Computed values

| compound | system | theory | remark | result |
|---|---|---|---|---|
| monoclinic HfO$_2$(001) film on an amorphous SiO$_2$ substrate | O atom (bonded to 4 Hf at 2.11 to 2.19 Å; 3.1 Å from the defect's centre; 2.7 Å into the monoclinic HfO2 from the interface) at an O vacancy (charge -2; 3.5 Å into the monoclinic HfO2 from the interface) in a stack | r²SCAN ΔSCF on HSE06 geometries | atoms' shifts narrowly missed their lab check; one small model of the interface | ΔE$_B$(O 1s) relative to the average inside defect-free monoclinic HfO$_2$ -0.11 eV |
| amorphous Ga-Zn oxide (Ga:Zn = 1:1) | O atom (neighbours Zn at 1.88 Å (which has 4 O), Zn at 1.96 Å (4 O), Zn at 1.97 Å (4 O), Zn at 2.04 Å (3 O); 3.03 Å from the defect) at interstitial H (charge -1; as H on metal; nearest metals Zn at 1.6 Å, Ga at 2.1 Å, Ga at 2.4 Å, Zn at 3.0 Å and Zn at 3.1 Å) | r²SCAN ΔSCF | not checked against measurements; a learned potential made the glass; usually not the lowest form at this charge; without the cell's charged background, about 0.2 eV higher per unit of positive charge | O 1s BE shift vs. mean O BE of the defect-free film -0.42 eV |